compound, symmetry, case, method, remark, result
V11Fe, Immm, "(001) surface, 18.6 Å film", HISS, -, electronic DOS in a window of about ±0.2 eV centered on the Fermi energy 0.864 states/eV per atom
YPt2GaGe, "P4/nmm, tetragonal", "(100) face, 8.3 Å thick film", DFT-r2SCAN, doubtful, electronic DOS in a window of about ±0.2 eV centered on the Fermi energy 0.451 states/eV per atom
CeIr2Sn2, "P4/nmm, tetragonal", "(100) face, 6.6 Å thick film", DFT-PBEsol, doubtful, electronic DOS in a window of about ±0.2 eV centered on the Fermi energy 2.134 states/eV per atom; spin polarization near the Fermi level 70.39 %
Ti2NbSi6, "C222, orthorhombic", "(001) face, 6.6 Å thick film", BEEF-vdW, -, electronic DOS in a window of about ±0.2 eV centered on the Fermi energy 0.995 states/eV per atom
ZrAg2, "I4/mmm, tetragonal", "(100) face, 8.8 Å thick film", DFT-r2SCAN, -, electronic DOS in a window of about ±0.2 eV centered on the Fermi energy 0.631 states/eV per atom
La2Cr2CSi2, "I4/mmm, tetragonal", -, DFT-r2SCAN, -, electronic DOS in a window of about ±0.2 eV centered on the Fermi energy 0.698 states/eV per atom
Ta4W, "I4/m, tetragonal", "(100) face, 10.9 Å thick film", DFT-PBEsol, -, electronic DOS in a window of about ±0.2 eV centered on the Fermi energy 1.029 states/eV per atom
La2PdAl6, -, "thin film exposing the (10-10) face, roughly 10 angstroms thick, using the ordered phase's crystallographic axes", vdW-DF-cx, -, electronic DOS in a window of about ±0.2 eV centered on the Fermi energy 0.500 states/eV per atom
Rh4Pd, "Immm, orthorhombic", -, DFT-PBEsol, -, electronic DOS in a window of about ±0.2 eV centered on the Fermi energy 1.438 states/eV per atom
NiAg2Cu4, "R3m, rhombohedral", "(11-20) face, 4.0 Å thick film", DFT-HSE06, doubtful, electronic DOS in a window of about ±0.2 eV centered on the Fermi energy 0.205 states/eV per atom; spin polarization near the Fermi level -6.31 %
Mg3Ga, -, "thin film exposing the (111) face, thickness of about 12 Å, with substitution of the outermost Ga by In", DFT-PBEsol, doubtful, electronic DOS in a window of about ±0.2 eV centered on the Fermi energy 0.376 states/eV per atom
YZrZn2, "P4/mmm, tetragonal", "(110) face, 4.8 Å thick film", DFT-r2SCAN, -, electronic DOS in a window of about ±0.2 eV centered on the Fermi energy 1.261 states/eV per atom
Sr3AgIn, -, "thin film exposing the (001) face, thickness ≈ 11 Å, indexed as {110} in the underlying tetragonal cell, Ga substituted for the outermost In", DFT-r2SCAN, doubtful, electronic DOS in a window of about ±0.2 eV centered on the Fermi energy 0.899 states/eV per atom
Ti2VC2, C2/m, "(001) surface, 22.1 Å film", DFT-PBEsol, -, electronic DOS in a window of about ±0.2 eV centered on the Fermi energy 0.677 states/eV per atom
molybdenum diphosphide, "Cmc21, orthorhombic", "(100) face, 9.4 Å thick film", MS-PBEl, -, electronic DOS in a window of about ±0.2 eV centered on the Fermi energy 0.603 states/eV per atom
HfPtNiIn, -, "thin film exposing the (110) face, thickness of about 9 Å, with substitution of the outermost In by Ga", DFT-PBEsol, -, electronic DOS in a window of about ±0.2 eV centered on the Fermi energy 0.686 states/eV per atom
Y3CoTe, "P21/m, monoclinic", "(110) face, 10.4 Å thick film", DFT-PBEsol, -, electronic DOS in a window of about ±0.2 eV centered on the Fermi energy 1.004 states/eV per atom
ZrFeSb, P63mc, -, DFT-PBEsol, -, electronic DOS in a window of about ±0.2 eV centered on the Fermi energy 0.718 states/eV per atom; spin polarization near the Fermi level -84.62 %; Hill shear modulus 66.27 GPa; isotropic Young's modulus in the Voigt–Reuss–Hill (VRH) scheme 171.3 GPa; elastic constant C11 242.6 GPa; elastic constant C12 124.2 GPa
Mg4Pt2GaSi, "P-6m2, hexagonal", "(11-20) face, 6.5 Å thick film", DFT-PBEsol, -, electronic DOS in a window of about ±0.2 eV centered on the Fermi energy 0.507 states/eV per atom
Ca3Cu2Al7, "C2/m, monoclinic", "(100) face, 4.5 Å thick film", DFT (LDA), -, electronic DOS in a window of about ±0.2 eV centered on the Fermi energy 0.622 states/eV per atom
orthorhombic YFO, "Pnma, orthorhombic", "(100) face, 5.5 Å thick film", DFT-r2SCAN, -, electronic DOS in a window of about ±0.2 eV centered on the Fermi energy 0.198 states/eV per atom; spin polarization near the Fermi level -35.90 %; largest local spin magnetic moment μ_spin 3.367 μB
Zr2S3, R-3, "(11-20) surface, 9.2 Å film", HISS, -, electronic DOS in a window of about ±0.2 eV centered on the Fermi energy 0.242 states/eV per atom
Ir2Rh, P4/mmm, -, r2SCAN+SOC, -, electronic DOS in a window of about ±0.2 eV centered on the Fermi energy 1.021 states/eV per atom
Pd2TeSe2S, "P21, monoclinic", "(100) face, 12.2 Å thick film", rev-vdW-DF2, -, electronic DOS in a window of about ±0.2 eV centered on the Fermi energy 0.383 states/eV per atom
Ru2Rh2NiAl5, "P4mm, tetragonal", "(110) face, 6.3 Å thick film", DFT-PBEsol, -, electronic DOS in a window of about ±0.2 eV centered on the Fermi energy 0.601 states/eV per atom
Ti3In, "Pm-3m, cubic", "(111) face, 11.9 Å thick film", vdW-DF3-opt2, -, electronic DOS in a window of about ±0.2 eV centered on the Fermi energy 1.611 states/eV per atom
NbW2Mo4, "I4mm, tetragonal", "(110) face, 11.1 Å thick film", DFT-PBEsol, doubtful, electronic DOS in a window of about ±0.2 eV centered on the Fermi energy 0.735 states/eV per atom
CrN, I4/m, "(101) surface, 8.5 Å film", DFT-PBEsol, -, electronic DOS in a window of about ±0.2 eV centered on the Fermi energy 0.542 states/eV per atom; spin polarization near the Fermi level 10.36 %; largest local spin magnetic moment μ_spin 1.695 μB
IrPd5, "P-6m2, hexagonal", "(11-20) face, 4.1 Å thick film", DFT-PBEsol, -, electronic DOS in a window of about ±0.2 eV centered on the Fermi energy 1.904 states/eV per atom
Sc3Rh4Cu, R-3m, "(10-10) surface, 6.4 Å film", rev-vdW-DF2, -, electronic DOS in a window of about ±0.2 eV centered on the Fermi energy 0.558 states/eV per atom
ScRu3Sn2, "P-3m1, trigonal", "(10-10) face, 11.7 Å thick film", DFT-r2SCAN, -, electronic DOS in a window of about ±0.2 eV centered on the Fermi energy 0.532 states/eV per atom
Zr3AuC, "Cmcm, orthorhombic", "(110) face, 12.9 Å thick film", vdW-DF3-opt2, -, electronic DOS in a window of about ±0.2 eV centered on the Fermi energy 0.733 states/eV per atom